Computed values

We ran phonons alone in r²SCAN, at 300 K on Na2PtH2 (No. 71) and found that its mean free path of electrons at 300 K in r2SCAN is 33.8 nm. When ZrNbGe2Sb2 (P4mm) is calculated with phonons alone in r²SCAN, at 300 K, the mean free path of electrons at 300 K in r2SCAN is 9.9 nm. When HfZnAl2 (P4/mmm) is calculated with phonons alone in r²SCAN, at 300 K, the mean free path of electrons at 300 K in r2SCAN is 23.5 nm. When Mg2Ti2AlB10 (No. 191) is calculated with phonons alone in r²SCAN, at 300 K, the mean free path of electrons at 300 K in r2SCAN is 41.1 nm. We ran phonons alone in r²SCAN, at 300 K on Hf3AlC2 MAX phase and found that its mean free path of electrons at 300 K in r2SCAN is 11.8 nm. When LiPt3Sn2 (No. 166) is calculated with phonons alone in r²SCAN, at 300 K, the mean free path of electrons at 300 K in r2SCAN is 11.7 nm. We ran phonons alone in r²SCAN, at 300 K on Ti2TaC3 (No. 71) and found that its mean free path of electrons at 300 K in r2SCAN is 7.8 nm. When ScBi (No. 194) is calculated with phonons alone in r²SCAN, at 300 K, the mean free path of electrons at 300 K in r2SCAN is 26.3 nm. When PdAl (No. 198) is calculated with phonons alone in r²SCAN, at 300 K, the mean free path of electrons at 300 K in r2SCAN is 15.2 nm. We ran phonons alone in r²SCAN, at 300 K on Ca2Cu2Ga (No. 71) and found that its mean free path of electrons at 300 K in r2SCAN is 8.9 nm. When CaSn (No. 63) is calculated with phonons alone in r²SCAN, at 300 K, the mean free path of electrons at 300 K in r2SCAN is 9.6 nm. When ZrTa2Tc2Os (Pmma) is calculated with phonons alone in r²SCAN, at 300 K, the mean free path of electrons at 300 K in r2SCAN is 44.4 nm. We ran phonons alone in r²SCAN, at 300 K on LaNiSi3 (No. 107) and found that its mean free path of electrons at 300 K in r2SCAN is 13.6 nm. When CsCu2S2 (No. 139) is calculated with phonons alone in r²SCAN, at 300 K, the mean free path of electrons at 300 K in r2SCAN is 5.1 nm. When ScCuH (P4/nmm) is calculated with phonons alone in r²SCAN, at 300 K, the mean free path of electrons at 300 K in r2SCAN is 8.3 nm. When Ta2WOs (No. 225) is calculated with phonons alone in r²SCAN, at 300 K, the mean free path of electrons at 300 K in r2SCAN is 32.7 nm. We ran phonons alone in r²SCAN, at 300 K on Hf2CuSb3 (P-4m2) and found that its mean free path of electrons at 300 K in r2SCAN is 4.7 nm. We ran phonons alone in r²SCAN, at 300 K on V2AuC (No. 194) and found that its mean free path of electrons at 300 K in r2SCAN is 7.5 nm. When Li3P2 (No. 139) is calculated with phonons alone in r²SCAN, at 300 K, the mean free path of electrons at 300 K in r2SCAN is 5.3 nm. When Li2LaAl4 (R-3m) is calculated with phonons alone in r²SCAN, at 300 K, the mean free path of electrons at 300 K in r2SCAN is 8.1 nm. When CaThGa4 (No. 191) is calculated with phonons alone in r²SCAN, at 300 K, the mean free path of electrons at 300 K in r2SCAN is 5.2 nm. We ran phonons alone in r²SCAN, at 300 K on BaAg2SnGe (I4mm) and found that its mean free path of electrons at 300 K in r2SCAN is 9.5 nm. When AcPd3 (No. 221) is calculated with phonons alone in r²SCAN, at 300 K, the mean free path of electrons at 300 K in r2SCAN is 30.0 nm. We ran phonons alone in r²SCAN, at 300 K on BaTl2 (P63/mmc) and found that its mean free path of electrons at 300 K in r2SCAN is 27.8 nm. We ran phonons alone in r²SCAN, at 300 K on CaMg2 (No. 194) and found that its mean free path of electrons at 300 K in r2SCAN is 15.9 nm. We ran phonons alone in r²SCAN, at 300 K on BaZn2GeSi (No. 107) and found that its mean free path of electrons at 300 K in r2SCAN is 11.4 nm. We ran phonons alone in r²SCAN, at 300 K on ThRhGa (No. 189) and found that its mean free path of electrons at 300 K in r2SCAN is 3.9 nm. We ran phonons alone in r²SCAN, at 300 K on Zr4BN3 (No. 221) and found that its mean free path of electrons at 300 K in r2SCAN is 6.5 nm. When AuCu3-type YIn3 is calculated with phonons alone in r²SCAN, at 300 K, the mean free path of electrons at 300 K in r2SCAN is 9.6 nm. We ran phonons alone in r²SCAN, at 300 K on MgCoSi (No. 129) and found that its mean free path of electrons at 300 K in r2SCAN is 11.6 nm. When MoCoP2 (No. 194) is calculated with phonons alone in r²SCAN, at 300 K, the mean free path of electrons at 300 K in r2SCAN is 5.0 nm. When TiCu2P2 (No. 164) is calculated with phonons alone in r²SCAN, at 300 K, the mean free path of electrons at 300 K in r2SCAN is 13.1 nm.